compound & system & theory & remark & result \\
\hline
Rh at the Σ17 (530)[001] symmetric tilt grain boundary in bcc Mo & substituting for Mo 3.0 Å from the boundary plane, one solute atom per 0.87 nm² & r2SCAN & this method missed its lab check & energy change on moving the solute from a substitutional site in bulk Mo to the segregation site -0.60 eV \\
yttrium aluminum garnet (Y$_{3}$Al$_{5}$O$_{12}$) & interstitial Cl & HSE06 & a lower state may be missing; the host's gap may be too narrow; the guest may have taken a host atom's site; this method missed its lab check & charge-state transition level (3+/1+) referenced to the VBM 1.13 eV; charge-state transition level (3+/1+) under the CBM 5.15 eV; charge-state transition level (1+/0) referenced to the VBM 2.67 eV; charge-state transition level (1+/0) under the CBM 3.61 eV; charge-state transition level (0/1-) referenced to the VBM 3.22 eV; charge-state transition level (0/1-) under the CBM 3.06 eV \\
C$_{2}$H$_{5}$ adsorbed on the (0001) surface of Ru precovered with 1.9 chd per nm² & 1.59 nm² cell, chd: 1,3-cyclohexadiene & RPBE//rev-vdW-DF2 & the same calculation in rev-vdW-DF2 missed its lab check on clean surfaces; the clean surface's cell may differ in width & change in adsorption energy relative to the clean surface (positive = weaker binding) 0.32 eV \\
reaction Mo((CH3)3CN)2(N(CH3)2)2* → Mo(CH3C(CH2)(CH3)N)((CH3)3CN)(N(CH3)2)2* + H* on Mo/Si-terminated tetragonal MoSi2(110) & - & RPBE//rev-vdW-DF2 & - & energy of the activated complex relative to the reactant in the gas phase 1.64 eV \\